DFT results

r²SCAN+rVV10 predicts that Cr2SeS3 (P3m1) (at 600 K) has a median free path (heat carriers) of 42 nm, a median speed (heat carriers) of 3.3 km/s and a median lifetime (heat carriers) of 9.2 ps.
r²SCAN+U gives Co1 Ge1 Na2 O4 (Pmn2_1, No. 31) (at T = 600 K) a median free path (heat carriers) of 19 nm, a median speed (heat carriers) of 2.7 km/s and a median lifetime (heat carriers) of 6.1 ps.
r2SCAN gives Ca1 Ga1 S4 Sc1 (Imma, No. 74) (at T = 600 K) a median free path (heat carriers) of 31 nm, a median speed (heat carriers) of 3.2 km/s and a median lifetime (heat carriers) of 9.8 ps.
r²SCAN+rVV10 gives La1 Sc1 Se6 Y2 (R3, No. 146) (at T = 600 K) a median free path (heat carriers) of 20 nm, a median speed (heat carriers) of 1.9 km/s and a median lifetime (heat carriers) of 8.7 ps.